the reaction CH3C(CH)OH* → CH2C(CH)OH* + H* on Ru(10-15) by RPBE//rev-vdW-DF2 (remark: not checked against measurements) -> reaction energy (each species adsorbed separately) 0.09 eV
S substitution for Si at the (131) TB of C54 TiSi2, one solute per 0.73 nm² of boundary, lattice parameters ordered a < b < c by r²SCAN (remark: not checked against measurements) -> Rice-Wang change in the work of separation per solute atom (negative if embrittling) (solute at its most stable site on either fracture surface) -1.12 eV, change in the work of separation per area (solute at its most stable site on either fracture surface) -0.25 J/m², free-surface segregation energy from a substitutional site in bulk TiSi2 (negative if bound) (solute at its most stable site on either fracture surface) -1.38 eV
rock-salt GaN with 12.5% Ti substitution and 4.17% compensating cation vacancies (both per cation site), fully relaxed, single Ga40Ti6N48 SQS by HSE06 on r2SCAN+rVV10 geometries (remark: not checked against measurements) -> highest filled level relative to the wurtzite phase's (aligned at the anions) -0.44 eV, lowest empty level relative to the wurtzite phase's (aligned at the anions) -0.68 eV
hafnium-alloyed rutile TiO2 containing 1 Hf in place of Ti per 8 formula units, biaxially strained (001) film, ε = -2%, space group C2/m by DD-PBE0 on r2SCAN+rVV10 geometries (remark: not checked against measurements) -> calculated band gap 3.22 eV
Mo [#229], unsupported (110) film with a thickness of 0.45 nm, made, 2 monolayers by PBEsol on rescaled r2SCAN geometries (remark: not checked against measurements) -> excess energy over the bulk crystal (0 K) 1.303 eV/atom, excess energy per nominal surface area (0 K) 3.02 J/m²
the gas-phase abstraction SiH3Cl + H → SiH3 + HCl by CCSD(T)//ωB97X-D3(BJ) (remark: the same calculation in ωB97M-V missed its lab check on activation energies; a lower saddle may exist) -> activation enthalpy at 298 K (from separated reactants, doublet path) 82.2 kJ/mol
amorphous form of InGaZnO4, O atom (bonded to 1 In and 2 Ga; 3.12 Å from the defect) at an O vacancy (charge 0; the missing O was bonded to 1 In, 1 Ga and 2 Zn; nearest metals Ga at 1.7 Å, Zn at 1.8 Å, Zn at 2.3 Å, In at 2.4 Å and Zn at 3.2 Å) by LAK on r2SCAN geometries (remark: such values missed their lab check; a learned potential made the glass) -> quadrupole coupling C_Q of ¹⁷O 5.69 MHz
otherwise hydrogen-covered silicon (110) face, band of the Si-H stretch of SiH bonded to three Si (3 modes per cell) at the reacting site after the step BH3(g) → BH2* + H* (at two bonded surface atoms (bare Si and bare Si)), cell area 1.3 nm² by PBEsol (remark: the product may have lower forms) -> mean length of the stretching bonds 1.506 Å
clean Al(111) surface, surface Al atom (bonded to 6 Al, and to Cl and Mo of the adsorbate; 0.3 Å above the adsorbate-free surface's top heavy atom) beside the adsorbed product of the step MoCl5 → MoCl4* + Cl*, adsorbed at a surface density of 0.91 × 10¹⁴ per cm² by r2SCAN on r2SCAN+rVV10 geometries (remark: the product may have lower forms) -> Bader charge of Al (ground state) 0.79 e, Bader charge of Al (with the core hole, counting its charge) -0.43 e
clean wurtzite ZnO(10-10) surface, reaction Zn* + GaCl3(g) → [1 Ga in Zn's place, with 1 Cl adsorbed]* + ZnCl2(g) at a top Zn atom (originally bonded to 3 O), 1.34 nm² surface cell by RPBE//r2SCAN+rVV10 (remark: not checked against measurements) -> reaction energy of the conversion -1.14 eV
AlN(0001) surface precovered with 3/4 ML NH2 and 1/4 ML NH3 atop Al, with 8.0 HF per nm² then adsorbed, 1.00 nm² surface cell by RPBE//r2SCAN+rVV10 (remark: the polar slab has an unscreened field) -> shift of the vacuum level from the unmodified surface (against the potential deep in the slab) 0.81 eV
Hhfac adsorbed on Al-terminated θ-CuAl2(001), Hhfac: hexafluoroacetylacetone (enol) by rev-vdW-DF2 (remark: this method missed its lab check) -> adsorption energy (negative if bound) -3.00 eV, formation energy (against H2O(g), CH4(g), HF(g) and H2(g)) 6.75 eV
MoSi2 [#139], unsupported (001) film with a thickness of 3.13 nm, made, slab of 24 atomic planes cleaved to leave Si 1.29 Å above the underlying Mo plane on each face, conduction along [110] at 300 K by PBEsol on rescaled r2SCAN geometries (remark: not checked against measurements) -> ballistic conductance per width 7.64 G₀/nm, ballistic conductance per cross-sectional area 0.190 ×10¹⁵ S/m², ratio to the bulk's ballistic conductance per area 1.56, ratio to the bulk's conductivity (at the same constant relaxation time) 1.33
polar Pca2₁ phase of HfO2 with 3.12 cat.% Ba and compensating vacancies on 1.56% of O sites, (111) film, -2% biaxial strain, one Hf31BaO63 SQS by PBEsol (remark: not checked against measurements) -> lattice constant a 5.203 Å, lattice constant b 4.984 Å, lattice constant c 5.032 Å
gas-phase oxidative addition Ru(C2H5)Cp(CO) + HI → RuH(C2H5)CpI(CO) by r2SCAN-D4//ωB97X-D3(BJ) (remark: the same calculation in ωB97M-V missed its lab check on transition metals' reaction enthalpies; a species has a lower, rearranged form) -> reaction enthalpy at 298 K -91.4 kJ/mol
amorphous SiO2 bearing 4.1 silicon-bound CH3 groups per square nanometer, surface O atom (bonded to 2 Si; 2.8 Å below the adsorbate-free surface's top heavy atom) beside reacted hexafluorobutadiene (split into C5H3F5 (with CH3 from the slab, with no bond to the surface) and F (on Si)), adsorbed at a surface density of 0.69 × 10¹⁴ per cm² by HSE06 ΔSCF on r2SCAN+rVV10 geometries (remark: its lab check passed, but had no case like this; one small patch, and a learned potential made the glass; other products may be lower) -> core-level O 1s binding energy (from the vacuum level of the adsorbate-free surface, calibrated to one measured line) 537.39 eV, core-level O 1s binding-energy shift (relative to the substrate's own line) 0.11 eV
wurtzite GaN with Zn on 16.7% of the cation sites and Nb on 8.33% of the cation sites, stress-free, one quasi-random Ga36Zn8Nb4N48 cell, lowest unconstrained path found for polarization reversal in 48 formula units by HSE06 on r2SCAN+rVV10 geometries -> calculated band gap (at the transition state) 1.92 eV
gas-phase insertion pathway from RhCl3 + SiH2 to Rh(SiH2Cl)Cl2 by ωB97M-V//ωB97X-D3(BJ) (remark: this method missed its lab check on transition metals' reaction enthalpies; a ground state's spin is unsure) -> reaction enthalpy at 298 K -409.5 kJ/mol, Gibbs energy of reaction at 100 °C and 1 bar -356.3 kJ/mol, Gibbs energy of reaction at 200 °C and 1 bar -341.4 kJ/mol, Gibbs energy of reaction at 300 °C and 1 bar -326.6 kJ/mol, Gibbs energy of reaction at 400 °C and 1 bar -311.8 kJ/mol
zincblende Ge0.5Si0.5, Co-on-Ge substitution by r²SCAN -> distance from the Co atom to its nearest neighbour, Si (charge +1) 2.24 Å, displacement of the Co atom from the lattice site (charge +1) 0.11 Å, distance from the Co atom to its nearest neighbour, Si (charge 0) 2.23 Å, displacement of the Co atom from the lattice site (charge 0) 0.03 Å, distance from the Co atom to its nearest neighbour, Si (charge -2) 2.16 Å, displacement of the Co atom from the lattice site (charge -2) 0.20 Å
N vacancy near the interface of Si3N4 on the polar faces of Al0.25Ga0.75N, 0.8 Å inside Al0.25Ga0.75N from its N-polar (000-1) interface with Si3N4 (interface 2), bonded to 3 Ga and 1 Si by HSE06 (remark: one site in one model; this method missed its lab check) -> transition level above valence band of amorphous Si3N4 (+1/0) 2.38 eV, transition level below conduction band of amorphous Si3N4 (+1/0) 2.06 eV, transition level above valence band of Al0.25Ga0.75N (0/-1) 3.00 eV, transition level below conduction band of Al0.25Ga0.75N (0/-1) 0.72 eV, transition level above valence band of amorphous Si3N4 (0/-1) 2.52 eV, transition level below conduction band of amorphous Si3N4 (0/-1) 1.93 eV
stack of MoSe2, MoSe2 and WSe2 (bottom to top) in AbA BcB CaC stacking, stacking listed bottom to top, anions in uppercase, layers strained to a common in-plane lattice constant by rev-vdW-DF2 (remark: not checked against measurements) -> spacing between the facing atomic planes of layers 1 and 2 (from the bottom) 3.155 Å, spacing between the facing atomic planes of layers 2 and 3 (from the bottom) 3.173 Å
gas-phase reaction SiCl3(CH2CH2CH3) + Si(OCH3)(OSiH3)3 → SiCl2(OCH3)(CH2CH2CH3) + SiCl(OSiH3)3, second reactant: a molecular model of a methoxy group; surface modeled: silica by transition-state theory with Eckart tunneling on PBE0-D3(BJ)//ωB97X-D3(BJ) (remark: not checked against measurements; part of the path wasn't followed, so the barrier may be higher) -> log10 of the rate constant in cm³ molecule⁻¹ s⁻¹ (100 °C, high-pressure limit) -32.7, log10 of the rate constant in cm³ molecule⁻¹ s⁻¹ (200 °C, high-pressure limit) -29.6, log10 of the rate constant in cm³ molecule⁻¹ s⁻¹ (300 °C, high-pressure limit) -27.6, log10 of the rate constant in cm³ molecule⁻¹ s⁻¹ (400 °C, high-pressure limit) -26.1
wurtzite Ga0.75Sc0.25N with Al on 8.33% of the cation sites, stress-free, one quasi-random Ga32Sc12Al4N48 cell, single domain by r2SCAN+rVV10 (remark: not checked against measurements) -> elastic constant C11 305 GPa, elastic constant C12 143 GPa, elastic constant C13 122 GPa, elastic constant C33 267 GPa, elastic constant C44 83 GPa
aqueous half-reaction [RuF5(H2O)]⁻ + e⁻ ⇌ [RuF5(H2O)]²⁻ by ωB97M-V/SMD//B3LYP-D4 with no outer waters and a literature proton hydration energy (remark: this method missed its lab check; the method's mean absolute error on like measurements is 0.49 V) -> standard reduction potential vs SHE 0.40 V
WN [#221], Ag-on-N substitution, element-rich limits at μi = μi(pure element) or where a vacancy formation energy reaches zero, other compounds neglected by optB86b-vdW on r2SCAN geometries (remark: not checked against measurements) -> solution energy (W-rich, Ag from bulk Ag) 4.29 eV, solution energy (N-rich, Ag from bulk Ag) 5.37 eV
Σ77 (645)[11-2] symmetric tilt grain boundary in fcc Cu by r²SCAN (remark: not checked against measurements) -> work of separation 2.65 J/m²
gaseous TiCl2(OEt), name: dichloro(ethoxo)titanium by ωB97M-V//ωB97X-D3(BJ) (remark: not checked against measurements) -> vertical ionization energy 8.55 eV, adiabatic ionization energy 8.22 eV, adiabatic electron affinity 1.38 eV, anion vertical detachment energy 1.82 eV
O adsorbed on clean NiAl(110), coverage 8.7 nm⁻², removal of one surface atom as AlO(g), 0.92 nm² surface cell by RPBE//r2SCAN+rVV10 (remark: not checked against measurements; a rebuilt layer, which a real surface needn't reach; an upper bound; r2SCAN+rVV10's magnetism here may be an artefact) -> removal energy (at the easiest site found, with any ligands taken from the surface) 6.10 eV
interstitial O in amorphous Ga-Zn oxide (Ga:Zn = 1:2), at a site where it rests at charge 0 as a peroxide ion, with O bonded to Zn at 1.97 Å, Zn at 2.04 Å, Zn at 2.20 Å, and O bonded to Zn at 2.01 Å, Ga at 2.20 Å, Zn at 2.50 Å, Fermi level at the conduction band minimum, against ½O2 by HISS (remark: a learned potential made the glass; not checked against measurements, and a related check on crystals missed; one site in one model) -> formation energy (charge 0) 0.27 eV
ZrO2 in the tetragonal P42/nmc phase with 9.38% germanium substitution on the cation sublattice, fully relaxed, single Zr29Ge3O64 SQS by r2SCAN+rVV10 (remark: not checked against measurements) -> shortest edge of the pseudocubic cell 5.055 Å, middle edge of the pseudocubic cell 5.070 Å, longest edge of the pseudocubic cell 5.207 Å
initially bare amorphous Al2O3, after adsorbing 9.9 HF per nm², 1.11 nm² cell by r2SCAN+rVV10 (remark: a rebuilt layer, which a real surface needn't reach; one patch of a glass that a learned potential made; the slab may be too thin) -> highest occupied level of the slab's upper half (relative to vacuum) -7.56 eV, lowest unoccupied level of the slab's upper half (relative to vacuum) -1.94 eV
ferroelectric Pca2_1 Hf0.5Zr0.5O2(001) film sandwiched between W(110) electrodes under short-circuit conditions, thickness 8 cation layers, ordered alloy, bcc-W strained to the film's in-plane lattice, single domain, abrupt interfaces, cubic fluorite as the polarization reference, top interface enriched by 1/2 F per outermost cation, polarization pointing down by r2SCAN+rVV10 (remark: not checked against measurements; includes any change in the interface's reconstruction) -> energy change from the stoichiometric interface (relative to F2 at 0 K, uncorrected) -4.08 eV per F added